Computed values

We ran PBEsol+DMFT at 600 K with a fixed double counting, paramagnetic on rhombohedral Ti<sub>2</sub>MoFe<sub>6</sub> (#166) (double counting: fixed, bands: pbesol, kelvin: 600) and found that its DMFT spectral gap in the paramagnetic state is 0.0 eV, its DMFT mass enhancement is 1.62, its DMFT Sommerfeld coefficient C<sub>el</sub>/T per formula unit is 54.0 mJ/(mol K²), its largest long-time local moment (z component, paramagnetic DMFT) is 0.60 μB and its highest DMFT-calculated instantaneous local moment along the quantization axis is 1.89 μB.

When orthorhombic SrPdBi<sub>2</sub> (#63) is calculated with a learned potential, on a structure that the potential relaxed and DFT didn't, the equilibrium volume V<sub>0</sub> from ML force field relaxation only (no DFT relaxation) is 27.71 A^3/atom, the E<sub>f</sub> (MLIP energy and geometry, not DFT-relaxed) is -0.646 eV atom⁻¹ and the energy relative to competing phases from a machine-learning potential, on a geometry optimized with the potential but not with DFT is 21 meV per atom.

We ran DD-r2SCANH with spin-orbit coupling on monoclinic Mg<sub>2</sub>NbN<sub>3</sub> (#15) and found that its DD-r2SCANH minimum direct gap minus fundamental gap is 0.70 eV.

When tetragonal MnNb<sub>6</sub>O<sub>4</sub> (#123) (double counting: following, bands: r2scan, kelvin: 600) is calculated with r2SCAN+DMFT at 600 K, the magnetic-ion PDOS normalized to the total DOS at the poorer DMFT gap edge (0 when the gap is absent or determined by a wide band) is 0.00 %.

We ran r2SCAN+rVV10 on the (01-15) surface plane of rhombohedral Ni<sub>4</sub>Pd (#166) and found that its electron work function is 4.9 eV.

We ran r2SCAN+rVV10 on SiTeO5 (Pnma) and found that its ΔH<sub>f</sub> is -1.8 eV atom⁻¹.

We ran r2SCAN on InGa2AlO6 (C2/c) and found that its calculated smallest valence-to-conduction band separation at the same k-point is 3.03 eV.

When B6S (R-3m) is calculated with the RPA on two polymorphs (on r2SCAN's orbitals), the RPA energy relative to the other polymorph is 36 meV per atom.

When hexagonal Sc<sub>7</sub>N (#194) is calculated with r2SCAN, the ΔH<sub>f</sub> is -0.5 eV atom⁻¹.

When orthorhombic Sc<sub>2</sub>Ir<sub>2</sub>B (#26) is calculated with r2SCAN, the atomic volume is 15 A^3/atom.

We ran r2SCAN+U+rVV10 on trigonal Mn<sub>2</sub>PtO<sub>6</sub> (#162) and found that its rigidity modulus is 50 GPa and its Young modulus is 123 GPa.

Experiment gives CaLaFeO4 (phase not stated) a Néel temperature of 373 K. We ran HSE06 fit to orders, Monte Carlo on tetragonal CaLaFeO<sub>4</sub> (#129) (remark: classical, and 476 K with the quantum factor) and found that its Néel temperature from HSE06 energy mapping is 340 K.

When the (10-14) surface plane of rhombohedral Ni<sub>8</sub>Be<sub>3</sub>AlSi<sub>4</sub> (#146) (non-spin-polarized) is calculated with r2SCAN, the surface energy per unit area is 2.2 J/m^2.

We ran HSE06 on monoclinic BaCa<sub>2</sub>LaMnFeNb<sub>2</sub>O<sub>12</sub> (#9) and found that its mean altermagnetic spin-splitting energy calculated with the HSE06 hybrid functional is 0.100 eV.

We ran SCAN on SiSCl2 (Pna21) and found that its ΔH<sub>f</sub> is -1.2 eV atom⁻¹.

When V2O5 (Pmmn) is measured, the cohesive energy is 5.6292 eV per atom (0 K). When V2O5 (rhombic, Pmmn) is measured, the density is 3.357 g/cm³ (291 K). We ran r2SCAN+rVV10 on V2O5 (C2/m) and found that its mass density is 3.36 g/cc, its signed distance to the hull of all other phases (positive above) is 52 meV per atom and its atomisation energy per atom is 5.87 eV atom⁻¹.